{"formula": "amorphous InGaZnO4 of low density (4.75 g/cm³)", "case": "O atom (bonded to 2 Ga and 1 Zn; 2.93 Å from the defect) at an O vacancy holding one H (charge +1; as H on metal; the missing O was bonded to 1 Ga and 3 Zn; nearest metals Ga at 1.7 Å, Zn at 2.0 Å, Zn at 2.3 Å, Zn at 2.6 Å and Ga at 3.8 Å)", "xc": "HSE06 on r²SCAN geometries", "remark": "such values missed their lab check; a learned potential made the glass", "C_Q (e²qQ/h) of ¹⁷O [MHz]": 4.90}